DFT results

Q: What does r2SCAN give for the complex formed by the F interstitial and Hf-site Nb in monoclinic hafnium oxide (charge state 0) (remark: such values missed their lab check)?
A: The O 1s XPS binding energy shift from the pristine host (initial-state approximation, one atom 1.1 Å away from the defect center) is 0.52 eV, the O 1s XPS binding energy shift from the pristine host (initial-state approximation, one atom 2.0 Å away from the defect center) is 0.07 eV, the O 1s XPS binding energy shift from the pristine host (initial-state approximation, one atom 2.2 Å away from the defect center) is 0.34 eV, the initial-state O 1s ΔBE referenced to the defect-free host (1 atom, distance to defect center 2.6 Å, algebraic minimum over 2 nonequivalent sites at that distance) is -0.39 eV, the O 1s BE shift vs. defect-free bulk in the initial-state approximation (single atom 2.6 Å from the defect centre, higher-valued of 2 environments at this distance) is 0.35 eV and the O 1s XPS binding energy shift from the pristine host (initial-state approximation, one atom 3.1 Å away from the defect center) is -0.09 eV.